First-principles data

monoclinic Ga₃RbCl₈ [C2/m, no. 12] by r2SCAN+rVV10 => density of states effective mass for electrons 2.6 m_e, CB effective density of states at 300 K 1.1e+20 cm⁻³, E_CB2 − E_CB1 0.19 eV, hole effective mass 6.6 m_e, hole density-of-states effective mass 13 m_e, effective density of states at the valence band edge at 300 K 1.2e+21 cm⁻³
triclinic C₆H₂₀CuNiO₁₆ [P1̄, no. 2] by r2SCAN+U+rVV10 => density of states effective mass for electrons 13 m_e, CB effective density of states at 300 K 1.2e+21 cm⁻³, separation between the lowest conduction band and the next one of the same spin 1.94 eV, opposite-spin CB edge relative to the overall CB minimum 2.53 eV, hole effective mass 22 m_e, hole density-of-states effective mass 7.7 m_e
trigonal InBaP [P3m1, no. 156] by r2SCAN+rVV10 => density of states effective mass for electrons 1.8 m_e, CB effective density of states at 300 K 6e+19 cm⁻³, E_CB2 − E_CB1 0.56 eV, hole effective mass 0.32 m_e, hole density-of-states effective mass 0.54 m_e, effective density of states at the valence band edge at 300 K 1e+19 cm⁻³
rhombohedral TlAl₃B₄O₁₂ [R32, no. 155] by r2SCAN meta-GGA => density of states effective mass for electrons 0.54 m_e, CB effective density of states at 300 K 9.9e+18 cm⁻³, hole effective mass 8.2 m_e, hole density-of-states effective mass 24 m_e, effective density of states at the valence band edge at 300 K 3e+21 cm⁻³, energy separation between the two highest valence bands 0.15 eV